First-principles data

LAK gives intermetallic Sr₈RuIr₃ [Pm-3m] (remark: doubtful: it includes the strain energy of another functional's geometry) an enthalpy of mixing ΔH_mix from the Fm-3m end members Sr₂Ir and Sr₂Ru of -4.731 meV per atom.